Computed values

Crystal; Symmetry; Method; Result
rhombohedral MnRh2In; R-3m, no. 166; SevenNet-0 (machine-learned potential); volume per atom 16 Å³/atom
cubic Ni3Al; Fm-3m, no. 225; optPBE-vdW; "density of electronic states g(E) within roughly 0.2 eV on either side of the Fermi level 0.745 states/eV per atom; average band velocity magnitude at EF 2.975 10⁵ m/s"